Computed values

1. Mg4Zn3CdSe8 (space group C2): PET-MAD-S 1.6 (machine-learned potential) bulk modulus 52 GPa
2. NbTi4N5 (space group I4/mmm): DFT-r2SCAN bulk modulus 302 GPa
3. CuLi4Br5 (space group R3m): PET-MAD-S 1.6 (machine-learned potential) bulk modulus 25 GPa
4. NiAs-type ZrTe: PET-OMAD-S (machine-learned potential) bulk modulus 97 GPa
5. ordered Mg0.25Zn0.75Te (space group P-43m): PET-MAD-S 1.6+D3(BJ) (machine-learned potential) bulk modulus 46 GPa
6. Cu2SiS2Se (space group Imm2): PET-OMAD-S (machine-learned potential) bulk modulus 83 GPa
7. Mg6Te5Se (space group C2/m): MACE-MPA-0 (machine-learned potential) bulk modulus 44 GPa
8. Ni2VZrSi4 (space group P4mm): PET-OMat-S (machine-learned potential) bulk modulus 145 GPa